Computed values

cubic V$_{2}$Al$_{3}$(110) surface [#213], 9.4 Å slab by DFT-HSE06 (remark: doubtful: it includes the strain energy of another functional's geometry) -> surface energy 2.00 J/m²
Co10CuNi [Cm] by DFT-PBEsol (remark: doubtful: it relaxed to a cell whose proportions differ from the given one's by over 8%) -> net magnetic moment 1.34 μB per atom